Simulation summary

crystal & system & functional & remark & result \\
\hline
low quartz (SiO2) & P_Si–V_O, charge 0, spin 1/2, about C1 symmetry, nucleus: O with 2 Si at 1.61 to 1.64 Å, 1.64 Å from the atom with the most spin, the lower in isotropic coupling's size of 2 such & HSE06 & - & local p-channel spin population (PAW-sphere projection) 0.009 electrons \\
amorphous InGaZnO4 of low density (5.24 g/cm³) & O atom (bonded to 1 In, 1 Ga and 1 Zn; 2.95 Å from the defect) at interstitial H (charge -1; as H on metal; nearest metals Ga at 1.5 Å, Zn at 2.7 Å, Ga at 2.8 Å, Ga at 3.0 Å and In at 3.0 Å) & r2SCAN & such values missed their lab check; a learned potential made the glass; usually not the lowest form at this charge & ¹⁷O quadrupolar coupling constant C_Q 4.58 MHz; asymmetry parameter of the nuclear quadrupole interaction 0.55 \\